Computed values

DFT (r2SCAN) predicts that the (010) surface of SrB2S4 (P21/c) (ending in S over B) has a surface energy of 0.2 J/m2.
DFT (r2SCAN) gives a (10-1)-oriented AgAsSe surface (P21, monoclinic) (Ag-terminated, with AsSe beneath) a surface energy of 0.1 J/m2.